formula & symmetry & functional & result \\
\hline
Nb12Ga3Si & Pmmm & r2SCAN & 4d-projected local density of states at the Fermi level per eV per niobium atom 1.57; 4s-projected local density of states at the Fermi level per eV per gallium atom 0.044; 4p-projected local density of states at the Fermi level per eV per gallium atom 0.48; 3p-projected local density of states at the Fermi level per eV per silicon atom 0.38 \\
ScMnRuAl & F-43m & r2SCAN & cell volume per atom 15 Å^3/atom \\
intermetallic Mg2Au6Zn & P4_2/mnm, tetragonal & r2SCAN & density of states at the Fermi level with spin-orbit coupling 0.25 per eV per atom \\
LaRh6Ge3Si & P-6m2, hexagonal & r2SCAN & average net Bader charge per La atom 1.57 e; average net Bader charge per Rh atom -0.50 e; average net Bader charge per Ge atom 0.18 e; average net Bader charge per Si atom 0.89 e \\
ordered Hf0.5Zr0.5NiCuAl & P-4m2, tetragonal & r2SCAN & number of electrons in occupied 3d states per Cu atom 9.7; centre of gravity of the occupied Cu 3d states with respect to the Fermi energy -3.63 eV; number of electrons in occupied 3p states per Al atom 2.7; centre of gravity of the occupied Al 3p states with respect to the Fermi energy -3.17 eV \\
PbLu2Se4 & Pnma & r2SCAN+rVV10 & effective mass of electrons along the crystallographic a axis 0.70 m_0; electron effective mass along b 0.71 m_0; c-axis electron effective mass 1.1 m_0 \\
Li2CdIrF8 (lithium cadmium iridium fluoride) & Cmmm, orthorhombic & r2SCAN with spin–orbit coupling & magnetocrystalline anisotropy constant 14.1 MJ/m³; magnetocrystalline anisotropy energy 13 meV per magnetic atom; magnetic polarization J (spin only) 0.08 T \\
SrOs2F11 (strontium osmium fluoride) & I4/mcm, tetragonal & r2SCAN shifted to the HSE06 gap & RI (long-wavelength limit) 2.47; ε∞ 6.12; real part of the complex refractive index at 589 nm 1.50; static electronic birefringence 1.170; birefringence value (Δn) at λ = 589 nm 0.245; absorption threshold for vertical transitions at α = 1 μm⁻¹ 0.64 eV \\